thermal ABC-type ALD of CoSi (A = CoH(PF3)4, B = SiCl4, C = H2) on Co/Si-terminated CoSi(100), doses: 10 Pa for 2 s then 100 Pa for 10 s then 100 Pa for 10 s, with 5 s purges; a mean-field microkinetic model on optB88-vdW//rev-vdW-DF2 (worse than guessing on published processes) (remark: this model missed its lab check; growth from the precursor alone may be false; self-limited growth, with solid CoP favoured); net Co deposition per ALD cycle at 400 °C 0.24 atoms/nm²; net Si deposition per ALD cycle at 400 °C 0.21 atoms/nm²
thermal ALD, film: CoSi2, starting surface: CoSi2(111), Si-terminated, pulse sequence: CoCl2, SiH3CH3, doses: 10 Pa for 2 s then 100 Pa for 10 s, with 5 s purges; a mean-field microkinetic model on optB88-vdW//rev-vdW-DF2 (worse than guessing on published processes) (remark: this model missed its lab check; growth from the precursor alone may be false; some by-products' volatility is assumed; saturation is unsure, as dense layers rebuild the surface; no growth of CoSi2, with solid CoCl2 favoured; that may be false, as this functional puts deposition too far uphill; not yet steady); net Co deposition per ALD cycle at 100 °C 0.00 atoms/nm²; net Si deposition per ALD cycle at 100 °C 0.00 atoms/nm²